{"compound": "wurtzite Zn0.67Mg0.33O with Se on 4.17% of the anion sites", "system": "stress-free, one quasi-random Zn32Mg16O46Se2 cell", "method": "r²SCAN+rVV10", "Se effective coordination number": 4.0, "average bond distance of Se to its bonded neighbors [angstrom]": 2.347}